| compound | space group | system | method | mean atomic volume [Å3/atom] |
|---|---|---|---|---|
| Y2ZrIr3 | P4/mmm | -2% biaxial strain in the (001) plane | r2SCAN meta-GGA | 18.8 |
| Sc$_{8}$AlInBi$_{2}$N$_{4}$ | Imm2 | - | PET-OMAD-S (machine-learned potential) | 16.7 |
| Co$_{2}$Ag$_{2}$Ru | I4mm | - | GGA-PBEsol | 13.5 |
| PdPt$_{3}$Sn$_{8}$ | Pm$\bar{3}$m | - | TM | 22.3 |
| orthorhombic FeNi4Ru | Pmmm, #47 | - | GGA-PBEsol | 11.0 |
| TiTaNiSi$_{5}$ | P4/mmm | - | r2SCAN meta-GGA | 13.5 |
| Ta$_{2}$Mo$_{3}$ | I4/mmm | - | GGA-PBEsol | 16.1 |
| K2InBiCl6 | R3 | - | MACE-MPA-0 (machine-learned potential) | 36.1 |